Calculations on NpGa6 [No. 125] with DFT-PBE yield an energy of formation of -0.11 eV/atom.
With DFT-r2SCAN, we obtain for YCo2In [No. 51] a density of 7.35 g/cm³, an energy above competing phases of 21 meV/atom, a cohesive energy of 4.29 eV/atom and a states at Fermi level of 0.56 per eV per atom.
Calculations on Sr5Mn3O8 [No. 22] with r2SCAN+U yield a volume of 14.8 Å³/atom.
With DFT-r2SCAN, we obtain for ZrIrP [No. 186] a net moment of 0.00 μB/atom.
With r2SCAN+U, we obtain for CsRbCoO3 [Ama2] a largest atomic moment of 2.84 μB, a magnetisation of 0.00 T and a lead of parallel spins over the best other order of -291 meV per magnetic atom.
Calculations on LiBiSe2 [No. 166] with DFT-HSE06 yield a calculated band gap of 1.54 eV.
Calculations on Gd3Pd6Si4 [No. 65] with DFT-r2SCAN yield a density of 8.62 g/cm³, an energy above competing phases of 35 meV/atom, a cohesive energy of 5.18 eV/atom and a states at Fermi level of 0.55 per eV per atom.
With HSE06+D3, we obtain for SrGeOTeSe [No. 19] a net moment of 0.00 μB/atom.
Calculations on K2PtAs2 [No. 63] with DFT-r2SCAN yield a density of 5.00 g/cm³ and a cohesive energy of 3.25 eV/atom.
Calculations on Li2Mg(CO3)2 [P-1] with DFT-HSE06 yield a calculated band gap of 7.15 eV.
With DFT-HSE06, we obtain for fergusonite-type europium orthoniobate a net moment of 1.00 μB/atom.
With DFT-HSE06, we obtain for In2ThF6 [No. 189] a calculated band gap of 3.09 eV.
Calculations on NaGeB3 [No. 6] with DFT-r2SCAN yield an energy of formation of -0.10 eV/atom.
With DFT-r2SCAN, we obtain for Ba3Rh2O7 [I4/mmm] a density of 7.05 g/cm³, an energy above competing phases of 50 meV/atom, a cohesive energy of 5.07 eV/atom and a states at Fermi level of 0.48 per eV per atom.
Calculations on half-Heusler TiPdSn [F-43m] with DFT-r2SCAN yield an energy of formation of -0.64 eV/atom.
Calculations on CoMnS2 [R3m] with DFT-r2SCAN yield a volume of 19.6 Å³/atom.